Calculations on the (100) surface of TaNb6 in I4/mmm (4.9 Å film) with r2SCAN yield an average DOS within approximately ±0.2 eV of the Fermi level of 0.858 states/eV per atom.
Calculations on Rh2NiSn in Fm-3m with LDA yield an average DOS within approximately ±0.2 eV of the Fermi level of 1.406 states/eV per atom, a ⟨vF⟩ of 1.813 10⁵ m/s, a spin polarization near the Fermi level of -53.24 % and a maximum atom-resolved spin moment of 0.493 μ_B.
With PBEsol, we obtain for a (100) surface slab of InCuAu3 (film thickness ~8 Å, plane indexed on the ordered lattice) an average DOS within approximately ±0.2 eV of the Fermi level of 0.373 states/eV per atom.
With HSEsol, we obtain for the (001) face of tetragonal Sn6Rh4La in I-42m, No. 121 (t_film = 14.4 Å) an average DOS within approximately ±0.2 eV of the Fermi level of 0.419 states/eV per atom.
Calculations on the (10-10) face of trigonal Ni8Co3Fe in P-31m, No. 162 (t_film = 11.0 Å) with HSE06 (remark: doubtful: the cells may be in different spin or electronic states, so their differences needn't come from the stated change) yield an average DOS within approximately ±0.2 eV of the Fermi level of 0.165 states/eV per atom, a spin polarization near the Fermi level of 2.75 % and a maximum atom-resolved spin moment of 3.403 μ_B.
With vdW-DF3-opt1, we obtain for the (110) surface of Ca2LaRh in Cmcm (11.2 Å film) an average DOS within approximately ±0.2 eV of the Fermi level of 0.834 states/eV per atom.
Calculations on the (100) face of tetragonal AuLaN in P4/nmm, No. 129 (t_film = 7.3 Å) with HSE06 yield an average DOS within approximately ±0.2 eV of the Fermi level of 0.146 states/eV per atom.
With r2SCAN+SOC, we obtain for BaRh2Ge2 in I4/mmm an average DOS within approximately ±0.2 eV of the Fermi level of 0.247 states/eV per atom.
With r2SCAN+SOC, we obtain for the (010) face of orthorhombic IrRuLa4 in Cmmm, No. 65 (t_film = 14.2 Å) an average DOS within approximately ±0.2 eV of the Fermi level of 0.745 states/eV per atom.
With HSE03+SOC, we obtain for a (110) film of MgYPt2 (about 7 Å thick, with Al for the outermost Mg) an average DOS within approximately ±0.2 eV of the Fermi level of 0.254 states/eV per atom.
Calculations on the (111) surface of WIr3 in Pm-3m (8.9 Å film) with r2SCAN+rVV10 yield an average DOS within approximately ±0.2 eV of the Fermi level of 0.613 states/eV per atom.
With PBEsol, we obtain for the (110) face of tetragonal Ni2Fe in I4/mmm, No. 139 (t_film = 3.5 Å) an average DOS within approximately ±0.2 eV of the Fermi level of 1.131 states/eV per atom, a spin polarization near the Fermi level of -64.89 % and a maximum atom-resolved spin moment of 2.897 μ_B.